Calculated properties

CaAl2Cl8 [I41/acd] by r2SCAN+rVV10 => G 3.0 GPa, modulus of elasticity in tension 8.4 GPa, Poisson coefficient 0.41, ρ<sub>calc</sub> 2.03 g/cm³, bulk modulus of elasticity 15.5 GPa, elastic anisotropy (universal index) 1.1
NiTi<sub>3</sub>S<sub>6</sub> [R-3] by r2SCAN => σ<sub>abs</sub>/V for a small spherical nanoparticle in water at λ = 400–700 nm 15 μm²/μm³, σ<sub>abs</sub>/V for a small spherical nanoparticle in water at λ = 700–1350 nm 6.9 μm²/μm³
CuNiSnO<sub>4</sub> [Imma] by r2SCAN+U => site-resolved magnetic moment (Cu) -0.62 μ_B, site-resolved magnetic moment (Ni) 1.64 μ_B
PdPt<sub>2</sub>Te<sub>2</sub> [P-1] by r2SCAN => electric field gradient (EFG) V<sub>zz</sub> at palladium nuclei 3.69 ×10²¹ V/m², Pd-site field-gradient asymmetry parameter 0.71, Pd quadrupolar coupling magnitude 59.0 MHz, maximum palladium nuclear quadrupole resonance (NQR) frequency 16.4 MHz